{"formula": "tetragonal I4K2Pd", "sg": "#123", "xc": "r2SCAN with spin-orbit coupling", "r²SCAN spin-splitting energy ΔE at the CBM [meV]": 0.000, "VB-edge spin splitting Δv from r2SCAN [meV]": 0.000, "CBM k-linear spin-splitting strength (r2SCAN+SOC) [eV Å]": 0.00, "r²SCAN linear spin-splitting constant α_VBM [eV Å]": 0.00, "r2SCAN VBM valley splitting [meV]": 0.000}